Computed values

crystal & symmetry & system & theory & result \\
\hline
VRe & P2$_{1}$/m & - & HSE06 hybrid DFT & DOS within ~0.2 eV of E$_{F}$ 0.402 states/eV per atom; avg. Fermi velocity v$_{F}$ 6.444 10⁵ m/s \\
Ta3In2 & R-3m & at 2 GPa & GGA-PBEsol & DOS within ~0.2 eV of E$_{F}$ 0.610 states/eV per atom \\
SnSe & Pm-3m & on the lattice of PbSe & SCAN+rVV10 & DOS within ~0.2 eV of E$_{F}$ 0.457 states/eV per atom; avg. Fermi velocity v$_{F}$ 6.003 10⁵ m/s \\
Ti$_{2}$IrPtNi$_{2}$Tl$_{2}$ & P$\bar{4}$m2 & - & r2SCAN meta-GGA & DOS within ~0.2 eV of E$_{F}$ 0.823 states/eV per atom \\